Computed values

PET-OMAD-S (machine-learned potential) predicts that the Mg-Ir-Cu compound Mg₆Ir₂Cu (P3̄m1, no. 164) has a bulk modulus of 85 GPa.

r2SCAN gives Mg₆Te₅S (P31m, no. 157) a hole mass (harmonic mean over directions) of 0.576 m_e, a highest zone-centre vibration of the computed cell of 316.0 cm⁻¹ and an energy of mixing from MgTe and MgS in the P63mc structure of 16.56 meV/atom.

SevenNet-l3i5 (machine-learned potential) predicts that Sn₂SiGe₂ (Imm2, no. 44) has a shear modulus (Hill average) of 18.38 GPa, a Young's modulus (Hill average) of 50.03 GPa, a highest zone-centre vibration of the computed cell of 327.2 cm⁻¹, an energy of mixing from Sn2Si3 and Sn2Ge3 in the Imm2 structure of -12.62 meV/atom, a Poisson's ratio (Hill average) of 0.361 and a Vickers hardness (empirical estimate) of 2.776 GPa.

LDA predicts that RhAsSe (P2₁3, no. 198) (+0.75% biaxial strain parallel to (111)) has a calculated band gap of 0.74 eV.

r2SCAN gives BSiPN₄ (R3, no. 146) a static permittivity of 6.4.

PBEsol predicts that potassium gold silver sulfide (K₂AuAgS₂) (C2/m, no. 12) (remark: doubtful) has a hole mass (harmonic mean over directions) of 0.392 m_e.

PBEsol predicts that calcium magnesium rhodium nitride (Ca₃MgRh₄N₄) (I4/mmm, no. 139) has an energy of formation of -0.56 eV/atom.

PBEsol gives sodium lithium rubidium sulfide (NaLiRb₂S₂) (C2, no. 5) a volume of 28.9 Å³/atom.

r2SCAN gives Ba2SrO3 (Cmcm) a volume of 19.3 Å³/atom.

r2SCAN gives the Au-Cu-Ga-Al compound AuCuGaAl (Cmme, no. 67) (using the IrCuGaAl cell parameters) a mean distance to the nearest neighbour of 2.505 Å and a mean distance from the Au site to its 14 nearest neighbours of 2.804 Å.

HSE06 gives scandium nickel arsenide (Sc₂NiAs) (Amm2, no. 38) a volume of 17.7 Å³/atom.

BEEF-vdW gives Ga₃Mg₆Si₂Ge (C2, no. 5) a density of states within about 0.4 eV of the Fermi level of 0.226 states/eV per atom.

HSE06 gives γ′-Co₃Ta (+0.8% biaxial strain parallel to (111)) (remark: without LO-TO splitting) a top optical phonon of 305 cm-1.

r2SCAN predicts that AlGe₂Sb (I4̄2d, no. 122) (+0.8% biaxial strain parallel to (001)) has a calculated band gap of 0.42 eV.

HSE06 predicts that the V-Rh compound VRh₃ (Pm3̄m, no. 221) (+1.2% uniaxial strain parallel to [001]) (remark: without LO-TO splitting) has a top optical phonon of 247 cm-1.

r2SCAN+SOC predicts that K2SnZn2Te4 (C2/m) has a calculated band gap of 0.61 eV.

PBEsol predicts that the Sr-Co-Ru compound Sr₈Co₃Ru (Pm3̄m, no. 221) has a lowest optical phonon at the zone centre (negative if imaginary) of -43.63 cm⁻¹.

HSE06 predicts that MgHfAg2 (Fm-3m) has a calculated band gap of 0.00 eV.

r2SCAN gives tin germanide (Sn₇Ge) (Cm, no. 8) (at 4 GPa) a longest distance from Ge to its first shell of neighbours of 2.655 Å and a change in volume of -7.191 %.

vdW-DF-C09 predicts that the La-Pd-Al compound LaPd₂Al₃ (P6/mmm, no. 191) has a density of states within about 0.2 eV of the Fermi level of 0.466 states/eV per atom.

r2SCAN gives the La-Sc-Mg compound LaSc₂Mg₃ (P4/mmm, no. 123) a resistivity times mean free path, ρλ (along c) of 26.51 10⁻¹⁶ Ω m².

HSE06 gives calcium iridium platinum oxide (CaIrPtO₆) (P312, no. 149) a net moment of 0.33 μB/atom.

PBEsol gives In2Ga2N3Sb (R3m) (at 16 GPa) (remark: doubtful) a density of states within about 0.2 eV of the Fermi level of 0.288 states/eV per atom.

HSE06 predicts that potassium lithium oxide (KLiO) (Cmce, no. 64) (shear strain of +1.5% between the [100] and [010] directions) has a calculated band gap of 4.12 eV.

SevenNet-l3i5 (machine-learned potential) predicts that the Nb-Pd-Al compound NbPdAl (I4mm, no. 107) has an elastic constant C44 of 67.95 GPa, a Poisson's ratio (Hill average) of 0.399, a longitudinal speed of sound in a polycrystal of 5.279 km/s, a transverse speed of sound in a polycrystal of 2.164 km/s and an elastic Debye temperature of 289.3 K.

HISS predicts that the Rb-K-Li-Bi compound RbKLiBi (P2₁/m, no. 11) has a mean electron mass of 0.15 m_e.

PBEsol gives wurtzite-kesterite SnZnAg₂S₄ (-0.75% biaxial strain parallel to (001)) an energy relative to the unstrained cell of 0.689 meV/atom and a mean in-plane stress, positive in tension of -0.656 GPa.

PBEsol gives GaAl₃C₂O₂ (Fmm2, no. 42) ([010] axis strained by +1.6%, remaining dimensions unchanged) (remark: doubtful) a mean electronic relative permittivity of 5.892 and a long-wavelength refractive index (mean over directions) of 2.427.

HSE06 gives gold rhodium sulfide (AuRhS₂) (R3̄m, no. 166) an energy of formation of -0.59 eV/atom.

r2SCAN predicts that Ag2MgSiO4 (I-42m) has a density of 5.356 g/cm³, a mean distance to the nearest neighbour of 1.860 Å, a lattice constant a of 4.371 Å, a lattice constant c of 10.78 Å and a mean distance from the Mg site to its 4 nearest neighbours of 1.967 Å.

OFR2 gives rubidium potassium gold arsenide (RbKAuAs) (Ama2, no. 40) (remark: doubtful) a hole mass (harmonic mean over directions) of 1.834 m_e.

MS2 gives GaCsPH (P3m1, no. 156) a calculated smallest direct gap of 1.891 eV.